{"formula": "Mg3CdTe4", "sg": "P-43m, #215", "case": "Zr atom occupying a Cd lattice site, an ordered alloy", "xc": "HSE", "emission width at 300 K (electron capture at charge +2) [eV]": 0.31}
{"formula": "amorphous In-Ga-Zn oxide (In:Ga:Zn = 3:1:1)", "case": "O atom (bonded to 1 In, 1 Ga and 2 Zn at 1.87 to 2.12 Å), defect-free, quenched sample 5", "xc": "r²SCAN", "remark": "such values missed their lab check; a learned potential made the glass", "quadrupole coupling C_Q of ¹⁷O [MHz]": -2.07, "field-gradient asymmetry η": 0.28}
{"formula": "corundum (aluminum oxide)", "case": "Y atom occupying an Al lattice site complexed with a La atom occupying an Al lattice site, charge +2, spin 1, about C1 symmetry, nucleus: O with 2 Al at 1.88 to 1.95 Å, 1 O at 2.14 Å, 1 La at 2.22 Å and 1 Y at 2.26 Å, 6.04 Å from the atom with the most spin", "xc": "PBEsol on HSE06 geometries", "isotropic ¹⁷O hyperfine coupling a [MHz]": -24.7, "axial ¹⁷O hyperfine coupling b (A∥ = a + 2b) [MHz]": -27.8, "quadrupole coupling eQVzz/h of ¹⁷O [MHz]": -4.71, "net spin on the atom (in its Voronoi cell) [electrons]": 0.348}
{"formula": "α-quartz GeO2", "sg": "P3121", "case": "vacancy of Ge next to interstitial H, charge 0, spin 1/2, about C1 symmetry, nucleus: O with 1 Ge at 1.78 Å, with the most spin", "xc": "PBEsol on HSE06 geometries", "isotropic ¹⁷O hyperfine coupling a [MHz]": -17.3, "axial ¹⁷O hyperfine coupling b (A∥ = a + 2b) [MHz]": -114, "quadrupole coupling eQVzz/h of ¹⁷O [MHz]": -11.4, "net spin on the atom (in its Voronoi cell) [electrons]": 0.801}